r2SCAN meta-GGA run on amorphous InGaZnO4, In atom (bonded to 6 O; 2.81 Å from the defect) at interstitial H (charge -1; as H on metal; nearest metals Ga at 1.6 Å, In at 2.5 Å, In at 2.8 Å, In at 3.1 Å and Ga at 3.2 Å) (remark: such values missed their lab check, which had only other elements; a learned potential made the glass; usually not the lowest form at this charge) finished: ¹¹⁵In NQCC (C_Q) = 171 MHz, quadrupolar asymmetry parameter ηQ = 0.24